DFT results

Formula  Symmetry  Case  Theory  Remark  Result
InAl3P4  P-43m  interstitial Pd, an ordered alloy  r2SCAN with HSE06 band edges  a lower state may be missing; less sure for a partly filled d or f shell; the host's gap may be too narrow  E(+/0) - E_VBM 0.29 eV; E_CBM - E(+/0) 2.11 eV
Co  P6₃/mmc, hexagonal  vacancy-trapped fluorine, FM, F coordinated by 9 Co  RPBE  rough, from a coarse k-mesh  relaxation volume ΔV_rel 2.8 Å^3